{"formula": "Sn4InCu2Au", "sg": "#164", "case": "Ni replacing Cu, sublattice concentration 1/8", "xc": "vdW-DF-cx", "D(E) averaged from about 0.4 eV below to about 0.4 eV above EF [states/eV per atom]": 0.421}